Simulation summary

1. BaAl4 in I4/mmm, indium dopant on an aluminum site (5-fold site), -1.5% biaxial strain in the (001) plane, 1/20 doping: DFT-PBEsol density of states within about 0.4 eV of the Fermi level 0.313 states/eV per atom
2. SrCa5S6 in C2/m, (010) surface, 12.1 Å film: hybrid DFT (HSE06) electron affinity 2.0 eV
3. In3Sn in P4/mmm, neutral indium vacancy defect (site 1 of 2), supercell of 32 atoms: DFT (LDA) (remark: doubtful) density of states within about 0.4 eV of the Fermi level 0.469 states/eV per atom
4. CoNi3 in Imm2, (100) surface plane, t_film = 3.7 Å: hybrid DFT (HSE06) (remark: doubtful: the run may have ended in a false, metastable or unconverged electronic or spin state) density of states within about 0.2 eV of the Fermi level 0.231 states/eV per atom, spin polarisation near the Fermi level -22.80 %, largest spin moment on one atom 2.203 μB
5. InSn5Ge6Si4 in P1, middle dopant–dopant configuration: CHGNet 0.3.0 (machine-learned potential) (remark: doubtful: it relaxed to a cell whose proportions differ from the given one's by over 8%) interaction energy of the pair (negative for attraction) 0.099 eV
6. In7P5As2 in P1, neutral indium vacancy defect (site 5 of 7), supercell of 28 atoms: DFT (r2SCAN) mean outward shift of the defect site's first shell of neighbours -0.228 Å, largest shift of a host atom 0.283 Å
7. V4AgAuS8 in Cm: DFT-PBEsol volume 18 Å³/atom
8. Ti3MoCo2Si3 in Amm2: optPBE-vdW (remark: doubtful: it includes the strain energy of another functional's geometry) formation energy -0.7 eV/atom
9. Mg2BiN in R-3m, (11-20) surface, 6.6 Å film: DFT (r2SCAN) electron affinity 3.6 eV
10. Sc4RhPd2Ga in R-3m, (10-10) surface plane, t_film = 6.7 Å: HISS (remark: doubtful: it includes the strain energy of another functional's geometry) surface energy 1.6 J/m2
11. TaMoS3Se in R3m, neutral selenium vacancy defect, 24-atom host supercell, chemical potentials taken from the elemental phases: vdW-DF3-opt1 (remark: doubtful: it includes the strain energy of another functional's geometry) formation energy 3.2 eV
12. Cs2BaCdAs2 in P-4m2: DFT-PBEsol volume 36 Å³/atom